rev-vdW-DF2 predicts that aniline adsorbed on Ir(111), with a quarter layer of O in fcc hollows (2×2) (coverage 0.98 per nm², intact) (remark: not checked against measurements; a bond of the surface opens) has a binding energy to the surface (negative if bound) of -1.77 eV.